At the binary-encounter-Bethe (BEB) theory on G0W0 levels//ωB97X-D3(BJ) level, gaseous InMe2(CF3) (name: dimethyl(trifluoromethyl)indium) (remark: this method missed its lab check) shows a maximum total ionisation cross section by electron impact of 15.6 Å².
At the HSE06 level, N substituting for O near the interface of SiO<sub>2</sub> on Si<sub>3</sub>N<sub>4</sub> (site in the amorphous SiO<sub>2</sub> film, 0.3 Å off interface 2, CN = 2 (Si)) (remark: one site in one model) shows a total spin moment in charge state 0 of 1 Bohr magnetons, a N–Si bond length, the shortest bond of the N atom, in charge state 0 of 1.686 angstrom, an IAO partial charge on N (charge state 0) of -0.79 e and a maximum Hirshfeld spin moment on a single atom (N), charge state 0 of 0.70 Bohr magnetons.
According to transition-state theory on rev-vdW-DF2//r2SCAN+rVV10, the ligand transfer F* + SiCl(CH3)3 → Cl* + SiF(CH3)3, which hands Cl to a top Hf atom (originally bonded to 5 F and 3 O) on surface-fluorinated monoclinic HfO<sub>2</sub>(-111) (F coverage: 18.3 atoms/nm²) (surface area of 1.31 nm² per cell) (remark: r2SCAN+rVV10 missed its lab check on barriers; a lower path may exist; a surface atom is also pulled from its site; the starting site has a lower form; the surface is metastable, as it has a lower form) has a common logarithm of the reaction frequency per free site in s⁻¹ at 150 °C, gas supplied at 1 Torr of -13.0, a common logarithm of the reaction frequency per free site in s⁻¹ at 250 °C, gas supplied at 1 Torr of -10.5, a common logarithm of the reaction frequency per free site in s⁻¹ at 350 °C, gas supplied at 1 Torr of -8.8, a lg(k/s⁻¹) at 150 °C, reactant already adsorbed of -6.2, a lg(k/s⁻¹) at 250 °C, reactant already adsorbed of -2.8 and a lg(k/s⁻¹) at 350 °C, reactant already adsorbed of -0.5.
At the r2SCAN+rVV10 level, BaTiO<sub>3</sub> (perovskite, 8 f.u. cell, 1 Sc in place of Ti, 1 F in place of O) (lowest-energy config. found, stress = 0, SG Cm) (remark: not checked against measurements) shows a max. O displacement from ideal site of 0.10 angstrom and a max. F displacement from ideal site of 0.06 angstrom.
At the r2SCAN level, interstitial carbon close to the interface of Al<sub>2</sub>O<sub>3</sub> with the (0001) face of 4H-SiC (Δz = 4.4 Å into 4H-SiC from interface 1 (Al<sub>2</sub>O<sub>3</sub> on the (0001) Si face), bonded to 1 C + 2 Si when q = +2 and to 1 C + 3 Si when q = -2) (remark: one site in one model; the same calculation in HSE06 missed its lab check) shows a position of the +2/+1 charge transition level relative to the valence-band maximum of 4H-SiC of 0.60 eV, a position of the +1/0 charge transition level relative to the valence-band maximum of 4H-SiC of 1.20 eV, a position of the 0/-1 charge transition level relative to the valence-band maximum of 4H-SiC of 1.99 eV and a position of the -1/-2 charge transition level relative to the valence-band maximum of 4H-SiC of 2.38 eV.
At the ωB97M-V/SMD//B3LYP-D4 level, the aqueous cleavage of the Si-Si bond of Si(OSiH3)2(SiH3)-SiH3 (a cluster model of silicon under its native oxide) by F⁻ (3 added explicit waters, c(etchant) = 1 mol/L, along the associative path) (remark: this method missed its lab check) shows a free energy of the Si–O bond-forming transition state TS3 relative to the isolated reactants at 25 °C of 55.0 kJ mol⁻¹ and a ΔG(INT3) vs. separated reactants (bond broken, new group on the center, 25 °C) of 52.7 kJ mol⁻¹.
According to r2SCAN, Sb diffusing by the vacancy mechanism in cobalt disilicide in No. 225 (substitutional on the Si site, paired with V_Si) (remark: not checked against measurements) has a solute–vacancy binding energy (positive = attractive) of 0.36 eV.
According to r2SCAN with HSE06 band edges, the point defect Ir<sub>Al</sub> in GaAl<sub>7</sub>N<sub>8</sub> in No. 8 (alloy with ordered site occupancy, 4b crystallographic site with 4 adjacent nitrogen atoms, 1.89 Å away on average) has a ZPL energy for electron capture by the +1 charge state of 2.89 eV, a lattice reorganization energy λ (e⁻ capture, initial q = +1) of 0.62 eV, an average phonon energy for electron capture in charge state +1 of 85 meV, a S (Huang–Rhys, lower bound) for e⁻ capture at q = +1 of 7.3, a classical nonradiative multiphonon (NMP) barrier for electron capture in charge state +1 of 2.08 eV and a spectral width of the emission at T = 300 K (e⁻ capture, initial q = +1) of 0.56 eV.
At the LAK on r2SCAN geometries level, an O atom (bonded to 1 In and 3 Zn at 1.95 to 2.48 Å) in amorphous In-Zn-O with In:Zn = 1:3 (quenched sample no. 7, free of defects) (remark: such values missed their lab check; a learned potential made the glass) shows a ¹⁷O quadrupole coupling constant (C_Q) of 4.06 MHz.
According to HSE06-D3(BJ), the band of the antisymmetric Si-C stretch of CH3 bonded to Si (mixed with the rock of CH3 bonded to Si; skeletal bend at Si bonded to two C, Cl and N; one mode per cell) at the reacting site after the step N-H* + SiMe3Cl → N-SiMe2Cl* + CH4 on β-Si<sub>3</sub>N<sub>4</sub>(0001) with surface densities of 6.0 nm⁻² for NH<sub>2</sub> and 6.0 nm⁻² for NH (in-plane cell area of 1.5 nm²) (remark: not checked against measurements; the product may have lower forms) has an IR intensity per cell with the field normal to the surface of 2.1 km/mol.
At the LC-ωPBE-D3(BJ)/SMD//B3LYP-D4 level, the cleavage by HF<sub>2</sub>⁻ with NH<sub>4</sub>⁺ of the Si–O bond of Si(NH<sub>2</sub>)<sub>2</sub>(OH)–OSiH<sub>3</sub>, a silicon oxynitride cluster, in aqueous medium (associative mechanism, 3 additional explicit waters, preformed etchant complex at 1 mol/L) (remark: this method missed its lab check; probably overstates the barrier, as another protonated group would leave first) shows a Gibbs free energy of activation ΔG‡ at 25 °C for the greatest climb from the reactants or any previously reached minimum of 92.6 kJ mol⁻¹ and a log10 of the reaction rate per bond in 1/s from the Eyring equation at 25 °C with the preassociated etchant complex at 1 M of -3.4.
At the HSE06 ΔSCF on r2SCAN+rVV10 geometries level, an F atom (bonded to Ta; F-Ta 1.84 Å) of intact adsorbed TaF5 on (111) face of silicon whose topmost atoms each carry a single hydrogen atom (coverage = 0.87/nm2) (remark: not checked against measurements) shows a F 1s binding energy shift with respect to the mean F bonded to Ta in the free TaF<sub>5</sub> molecule (5 atoms) of -1.49 eV.
At the PBEsol at r2SCAN's lattice level, an O<sub>i</sub>-P<sub>Ge</sub> pair in zinc-blende SiGe (an ordered alloy, charge -1, C2v symmetry, local vibrational mode: the 3rd highest of 8) shows a vibrational wavenumber in the harmonic approximation using a cell with 64 sites and a single k point of 451 1/cm.
According to ωB97M-V//r2SCAN+rVV10, the reaction Y(py)* + 3 F* → Y vacancy + YF3(py)(g) (py = pyridine) at a top Y atom (originally bonded to 3 O and 3 F) on fluorinated bixbyite Y2O3(111), with 3.1 F per nm² (1.94 nm² cell) (remark: not checked against measurements; a state may be metastable) has a desorption energy of the etching product of 8.29 eV.
At the optB88-vdW//rev-vdW-DF2 level, Cl-precovered Rh(211) (5.6 Cl per nm²) with adsorbed CH<sub>3</sub>OH (in-plane cell area 1.07 nm²) (remark: the same calculation in rev-vdW-DF2 missed its lab check on clean surfaces) shows an adsorption energy (negative values indicate binding) of -0.84 eV and an E<sub>ads</sub> − E<sub>ads</sub>(clean surface), positive if weaker of 0.02 eV.
At the LAK on r2SCAN geometries level, a Zn atom (neighbours O at 1.90, 1.91 and 1.94 Å; nearest metal In at 2.97 Å; 1.89 Å from the defect) at an O vacancy with one H 2.0 Å away (charge 0; as H on metal; the missing O was bonded to 2 In and 2 Zn; the metals nearest to the vacant site are Zn at 1.9 Å, In at 2.0 Å, In at 2.2 Å, Zn at 3.0 Å and Zn at 3.3 Å) in amorphous In-Zn-O with In:Zn = 1:2 (remark: a learned potential made the glass; it may ionize in a larger cell; this form is never the stable one in HSE06) shows a s-orbital spin population in the atom's PAW sphere of 0.013 electrons, a p spin population ρ<sub>p</sub> inside the atom's PAW sphere of 0.025 electrons and a d contribution to the atomic spin moment inside the PAW sphere of 0.013 electrons.